Computed values

r²SCAN+rVV10 run on NaCeNiSe3 [P21/m] finished: magnetisation = 0.17 T, spin polarisation at Fermi level = 79 %
r²SCAN run on AgCuOS [P21/m] finished: electrons per atom (filled shells, S 3p) = 4.8, band centre from the Fermi level (filled shells, S 3p) = -3.10 eV
r²SCAN run on V3Rh2 [I4/mmm] finished: shear modulus = 66.9 GPa, Young's modulus = 182 GPa, Poisson ratio = 0.36, density = 8.82 g/cm³, hydrostatic bulk modulus = 211 GPa, universal anisotropy index = 0.15
r²SCAN+U run on Sm2Cu(SO4)2(TeO3)2 [P-1] finished: mean field temperature without 4f moments = 7.2 K, Curie Weiss temperature without 4f moments = -7.2 K